{"formula": "cesium lithium copper bromide CsLiCu₂Br₄", "sg": "I222, No. 23", "xc": "HSE06 hybrid DFT", "theoretical energy band gap [eV]": 3.75}
{"formula": "SrCuMnSe3", "sg": "Cmcm", "case": "(110) surface, 3.7 Å film", "xc": "PBEsol+DMFT", "theoretical energy band gap [eV]": 0.00}